First-principles data

Ti diffusion along the Cu(111)/N-terminated WC-type TaN(0001) coincidence interface (matched at 4:3 surface cells, rotated by 30°, TaN strained by -0.6% and -0.6%) was studied in PBEsol (remark: the same calculation in r2SCAN missed its lab check; an idealized interface), where its energy of the substitutional Ti above the most stable state of Ti there equals 0.00 eV and its energy of the pair of substitutional Ti and a vacancy on Cu sites above the most stable state of Ti there equals 0.24 eV. Ti diffusion in fcc Cu (bulk) was studied in r2SCAN (remark: this method missed its lab check), where its energy of the substitutional Ti above the most stable state of Ti there equals 0.00 eV and its energy of the pair of substitutional Ti and a vacancy on Cu sites above the most stable state of Ti there equals 1.14 eV. Within PBEsol, Ti interface diffusion at the Ir(111) ∥ α-quartz SiO2(0001) CSL interface (O-terminated) (matched at 13:4 surface cells, rotated by 13.9°, SiO2 strained by -0.4% and -0.4%) (remark: the same calculation in r2SCAN missed its lab check; an idealized interface) is found to have an energy of the substitutional Ti above the most stable state of Ti there of 0.66 eV, an energy of the pair of substitutional Ti and a vacancy on Ir sites above the most stable state of Ti there of 0.85 eV and an energy of the Ti interstitial or interstitialcy above the most stable state of Ti there of 0.00 eV. Within RPBE, diffusion of Ti along the (11-21)[1-100] symmetric tilt GB in hcp Ru (remark: the same calculation in r2SCAN missed its lab check) is found to have an energy of the substitutional Ti above the most stable state of Ti there of 0.00 eV and an energy of the pair of substitutional Ti and a vacancy on Ru sites above the most stable state of Ti there of 1.64 eV. Within PBEsol, Ti diffusion along the Σ5 (001) twist grain boundary in bcc Mo (remark: the same calculation in r2SCAN missed its lab check) is found to have an energy of the substitutional Ti above the most stable state of Ti there of 0.00 eV, an energy of the pair of substitutional Ti and a vacancy on Mo sites above the most stable state of Ti there of 1.41 eV and an energy of the Ti interstitial or interstitialcy above the most stable state of Ti there of 1.99 eV.